Calculated properties

compound, symmetry, system, method, principal ¹⁷O hyperfine value (smallest in size) [MHz], principal ¹⁷O hyperfine value (middle in size) [MHz], principal ¹⁷O hyperfine value (largest in size) [MHz], core-polarization part of the isotropic ¹⁷O hyperfine coupling [MHz]
alpha-quartz silica, P3₂21, "complex of a Mg-on-Si substitution and a N-on-O substitution, charge 0, spin 1/2, about C1 symmetry, nucleus: O with 2 Si at 1.60 to 1.62 Å, 2.76 Å from the atom with the most spin", DFT-HSE06, -6.86, -7.02, -14.0, 1.54